1. reaction Mo(PhEt)* → Mo* + PhEt* on Mo(110) precovered with 8.0 O per nm², 1.12 nm² cell, PhEt: ethylbenzene: harmonic transition-state theory on rev-vdW-DF2 (remark: this method missed its lab check on clean surfaces' barriers; the layer rearranges into a higher form than its reference, and a lower one may exist; only an estimate, as no saddle converged) base-10 logarithm of the per-site reverse rate constant in s⁻¹ at 300 °C and unit coverages -1.2